With r²SCAN, we obtain for CeAm4N5 in R-3m a DOS(EF) of 0.92 per eV per atom.
With r²SCAN, we obtain for Y3Ir4Ge13 in Pm-3n a DOS(EF) of 0.34 per eV per atom.
Calculations on ZrTiAl2 in P4/mmm with r²SCAN yield a DOS(EF) of 0.78 per eV per atom.
With r²SCAN, we obtain for Ca4AgAl in P4/mmm a DOS(EF) of 0.86 per eV per atom.